First-principles data

We ran HSE06 on r²SCAN geometries on an O atom (bonded to 1 In, 1 Ga and 1 Zn; 3.46 Å from the defect) at an O vacancy (charge +2; the missing O was bonded to 2 Ga and 1 Zn; nearest metals Ga at 2.1 Å, Ga at 2.7 Å, Zn at 2.7 Å, Ga at 3.4 Å and Zn at 3.9 Å) in melt-quenched amorphous InGaZnO4 (quench rate 270 K/ps) (remark: such values missed their lab check; a learned potential made the glass; the sign means little, as η is near 1) and found that its ¹⁷O quadrupolar coupling constant C_Q is 2.52 MHz.